First-principles data

Ti<sub>3</sub>In<sub>2</sub>N (space group P4<sub>1</sub>32, #213) / phonons alone in r²SCAN, at 300 K / mean free path of electrons at 300 K in r2SCAN, with any correction for spin-orbit coupling 3.5 nm / phonon-limited resistivity at 300 K in r2SCAN, with any correction for spin-orbit coupling 81.32 μΩ cm
Sc<sub>3</sub>TlB (space group Pm-3m, #221) / the Boltzmann equation for a metal (on r²SCAN's electron-phonon coupling, with PBEsol's spin-orbit correction) / mean free path of electrons at 300 K in r2SCAN, with any correction for spin-orbit coupling 2.6 nm / phonon-limited resistivity at 300 K in r2SCAN, with any correction for spin-orbit coupling 100.25 μΩ cm / resistivity at 300 K of a square wire 8 nm wide in r2SCAN, with any correction for spin-orbit coupling 133.3 μΩ cm / Drude lifetime of the electrons at 300 K in r2SCAN, with any correction for spin-orbit coupling 7.0 fs / ratio of the highest to the lowest resistivity by direction in r2SCAN, with any correction for spin-orbit coupling 1.00 / phonon-limited resistivity at 300 K along the best direction in r2SCAN, with any correction for spin-orbit coupling 100.25 μΩ cm